First-principles data

At the DFT-r2SCAN level, the (100) surface of TiAlYBaO6 (Pc, no. 7) (remark: may be polar) shows a specific surface energy of 1.15 J m-2.

According to Boltzmann equation in r2SCAN, TiVO3 (R-3) (temperature: 300) has a mean relative spectral width of the phonon modes at 300 K from Boltzmann transport theory at the r²SCAN level of 1.30 % and a proportion of κ_L due to wave-like phonon tunnelling at 300 K (Boltzmann equation, r2SCAN) of 2.24 %.

At the HSE06, on the structure from r2SCAN, of the electrons alone, at long wavelengths level, ZrCuPS (P3m1) shows a birefringence Δn calculated with HSE06 of 0.589 and a HSE06 refractive index of 3.796.

According to Boltzmann equation in PET-MAD, on a structure that the potential relaxed and DFT didn't, AuTlSe (Pbca, no. 61) (temperature: 300) has a MLIP-BTE ⟨κ_lat⟩ at 300 K of 0.34 W/(m K), a highest principal lattice thermal conductivity at 300 K from the Peierls–Boltzmann equation with a machine-learned force field of 0.63 W/(m K), a lowest principal lattice thermal conductivity (LTC) at 300 K from a phonon BTE calculation with a machine learning potential (MLP) of 0.18 W/(m K), a max-to-min anisotropy ratio of the phonon thermal conductivity at 300 K from BTE calculations with a machine-learned force field of 3.48, an isotropic average of κ_l at 300 K in the absence of isotopic disorder (MLFF-based Boltzmann transport calculation) of 0.34 W/(m K) and a mean ratio of phonon linewidth to phonon frequency at 300 K from the Boltzmann equation with MLIP force constants of 7.90 %.

At the Boltzmann equation in PET-MAD, on a structure that the potential relaxed and DFT didn't level, Tl2Pb3In10Te19 (C2) (temperature: 300) shows a MLIP-BTE ⟨κ_lat⟩ at 300 K of 0.26 W/(m K), a highest principal lattice thermal conductivity at 300 K from the Peierls–Boltzmann equation with a machine-learned force field of 0.30 W/(m K), a lowest principal lattice thermal conductivity (LTC) at 300 K from a phonon BTE calculation with a machine learning potential (MLP) of 0.22 W/(m K), a max-to-min anisotropy ratio of the phonon thermal conductivity at 300 K from BTE calculations with a machine-learned force field of 1.37, an isotropic average of κ_l at 300 K in the absence of isotopic disorder (MLFF-based Boltzmann transport calculation) of 0.26 W/(m K) and a mean ratio of phonon linewidth to phonon frequency at 300 K from the Boltzmann equation with MLIP force constants of 2.58 %.

According to r2SCAN+rVV10, the (01-15) surface of Nb3TiTe3I5 (R3m, no. 160) (remark: may be polar) has a specific surface energy of 0.45 J m-2.

According to DFT-r2SCAN, Ni2FeCrB4 (Pmm2, no. 25) has a cell volume per atom of 8.1 A^3/atom.

At the DFT-r2SCAN level, Be2Si5N8 (P21/m, no. 11) shows a formation enthalpy of -1.26 eV atom⁻¹.

At the r2SCAN+rVV10 level, AlNaGe5 (P1, no. 1) shows a modulus of elasticity in shear of 37 GPa and a tensile modulus of 92 GPa.

According to DFT-HSE06, Ba2HgS3 (Pnma) (temperature: 300) has a component of the lattice thermal conductivity tensor along c at 300 K (DFT-HSE06, BTE) of 0.76 W/(m K).

According to r2SCAN, from the optical spectrum, CaTi3N4 (R-3m) has a Drude plasma energy ħω_p of 3.82 eV.

According to a fit to the RPA's screening (on r2SCAN's bands), RhAlO3 (P63/mmc, no. 194) has a screening wave vector of 1.47 Å⁻¹.